r2SCAN+rVV10 run on BaPdGa6 intermetallic in P4/mmm, #123, (001) surface plane finished: surface energy σ = 1.1 J/m2
r2SCAN+rVV10 run on LiNb2S4 in Pnnm finished: magnetization M = 0.0 μ_B/atom
DFT-r2SCAN run on C14 HfAl2(10-12) surface finished: surface energy σ = 1.9 J/m2
r2SCAN+rVV10 run on Ba28In24OSe19 in Cm, #8 finished: calculated electronic band gap = 0.0 eV
DFT-r2SCAN run on TiRh4SnBi2 intermetallic in I4/mmm, #139 finished: volume = 18 Å³/atom
DFT-HSE06 run on CsNa2VS4 in I-42m finished: calculated electronic band gap = 2.5 eV
DFT-r2SCAN run on molybdenum indium aluminum antimonide (MoIn15Al16Sb32) in P-42m, #111 finished: incompressibility = 50 GPa
DFT-HSE06 run on actinium scandium aluminum oxide (Ac2ScAlO6) in R-3, #148 finished: calculated electronic band gap = 5.8 eV
r2SCAN+U run on nickel platinum oxide (NiPtO3) in P2_1/c, #14 finished: D_calc = 9.78 g/cm³, E_hull (compound itself excluded from the hull) = 28 meV atom⁻¹
evGW0 from r2SCAN run on chalcopyrite MgGeP2 finished: E_g^dir (evGW₀) = 2.40 eV; vs measured: MgGeP2 (sphalerite, F-43m): band gap 2.0 eV
r2SCAN+rVV10 run on NaLiBi2Te2Se2 in R-3m, #166, V_Bi^{0}, Bi-rich finished: defect formation energy = 2.9 eV
DFT-r2SCAN run on molybdenum cobalt silicide (Mo3Co2Si3) in Pm, #6 finished: volume = 12 Å³/atom
the study of adsorption in HSE06+D4 (starting from r2SCAN's structures) run on LaGa6 intermetallic in I4/mmm, #139, (001) surface plane finished: ΔE_O* (HSE06+D4) = -0.12 eV
RPBE run on FeCo2Si3 in Cmmm, compare: mixture finished: volume calculated with the RPBE functional = 10.96 Å³/atom, RPBE formation energy = -0.373 eV per atom, maximum atomic moment m_max at the RPBE level = 0.80 Bohr magnetons
DFT-r2SCAN run on Zr6Ni7Sn6 intermetallic in C222, #21, (001) surface plane finished: surface energy σ = 1.9 J/m2
DFT-PBEsol run on potassium hafnium tantalum nitride (KHfTa2N4) in P-3m1, #164 finished: incompressibility = 197 GPa
DD-r2SCANH with spin-orbit coupling run on indium niobium molybdenum oxide (InNbMoO7) in P2_1/m, #11 finished: calculated electronic band gap = 3.0 eV
DFT-HSE06 run on MgZn4TeO8 in P4_32_12, #96 finished: volume = 11 Å³/atom
DFT-r2SCAN run on Mg4Al6O12S in I-43m, #217 finished: formation energy = -3.1 eV per atom
PET-MAD, in a cluster expansion on structures that the potential relaxed and DFT didn't run on Si2ON2 in Ima2, pair: N O finished: antisite concentration at 1000 K from a cluster expansion fitted to a machine-learned potential = 0.0 %, energy of ordering from the cluster expansion of a machine-learned force field = 275 meV atom⁻¹
DFT-r2SCAN run on Se6S in C2, #5 finished: formation energy = 0.0 eV per atom
DFT-r2SCAN run on Pd3Cu21Ag2Au10 intermetallic in Pmmm, #47 finished: magnetization M = 0.0 μ_B/atom
DFT-r2SCAN run on manganese titanium nitride (MnTi3N4) in Pm-3m, #221 finished: volume = 9 Å³/atom
the study of adsorption in HSE06 (starting from r2SCAN+rVV10's structures) run on lithium scandium telluride (LiScTe2) in R-3m, #166, (0001) surface plane, slab: large finished: E_ads of CO (HSE06) = -0.26 eV